{"compound": "CdB2PbO6", "space_group": "R-3, #148", "method": "r2SCAN", "V/N [Å3/atom]": 11}
{"compound": "Ca2LaNbO6", "space_group": "R3, #146", "system": "+2% equibiaxial strain in (0001), other strain components zero", "method": "r2SCAN+rVV10", "total energy per atom referenced to zero strain [meV atom⁻¹]": 11.57, "mean in-plane stress σ_∥ (positive = tensile) [GPa]": 6.205}
{"compound": "Hg3Se2Te", "space_group": "P3m1, #156", "method": "PBEsol", "VRH shear modulus G [GPa]": 13.78, "E_Hill [GPa]": 37.71, "c11 [GPa]": 70.66, "c12 [GPa]": 38.01, "c13 [GPa]": 33.53, "c33 [GPa]": 76.48}
{"compound": "Ca2Au2CoNiP4", "space_group": "C222", "method": "PBEsol+DMFT", "maximum dynamically screened moment of a d shell in the paramagnetic state [Bohr magnetons]": 0.855, "largest instantaneous d-shell magnetic moment [Bohr magnetons]": 1.488, "quasi-particle mass in units of the bare band mass": 2.522}
{"compound": "In2Al2P3As", "space_group": "P-4m2", "system": "+3% uniaxial strain along [110]", "method": "PET-MAD-S 1.6 (machine-learned potential)", "lowest q = 0 optical phonon frequency ν_opt (minus sign if imaginary) [cm-1]": 54.22}
{"compound": "TaZrVN3", "space_group": "P-6, #174", "system": "at the lattice parameters of TaNbVN3", "method": "r2SCAN", "average nearest-neighbor distance ⟨d_NN⟩ [Å]": 2.083, "⟨d⟩ from the Zr site to its 3 NNs [Å]": 2.105}
{"compound": "ordered Ga0.25Al0.75P", "space_group": "P3m1, #156", "system": "at the lattice parameters of GaAl3As4", "method": "PBEsol", "static dielectric constant": 12}
{"compound": "ordered In0.6Al0.4As", "space_group": "Imm2, #44", "system": "at the lattice parameters of In3Al2P5", "method": "HSE06", "theoretical direct gap E_g,dir [eV]": 1.934}
{"compound": "Ag4TiTeS3", "space_group": "Cm, #8", "method": "HSE06", "mean bond length at the Te site for 5-fold coordination [Å]": 2.768, "mean bond length at the S site for 5-fold coordination [Å]": 2.530}
{"compound": "ZrSi2C3", "space_group": "P3m1, #156", "method": "r2SCAN", "remark": "doubtful", "conduction-band effective mass [m₀]": 0.62}
{"compound": "Ag2MgSiTe4", "space_group": "I-42m, #121", "method": "PBE0", "theoretical direct gap E_g,dir [eV]": 2.000}
{"compound": "ordered Sc0.125Al0.875N", "space_group": "P3m1, #156", "method": "TASK", "theoretical direct gap E_g,dir [eV]": 4.026}
{"compound": "MgMo2Se4", "space_group": "Fd-3m", "method": "HSE06", "remark": "not the ground state", "maximum local spin moment [Bohr magnetons]": 2.501}
{"compound": "InGa2P2As", "space_group": "Imm2, #44", "method": "PBEsol", "longitudinal acoustic velocity (polycrystalline average) [km/s]": 5.164, "shear sound speed (polycrystalline) [km/s]": 2.939, "θ_D from the mean sound velocity [K]": 344.2}
{"compound": "Ga3AlN4", "space_group": "R3m", "system": "-1.6% uniaxial strain along [11-20]", "method": "PBEsol", "V/N [Å3/atom]": 11}
{"compound": "LiNbOsSn", "space_group": "F-43m, #216", "method": "PBEsol", "bulk elastic modulus [GPa]": 181}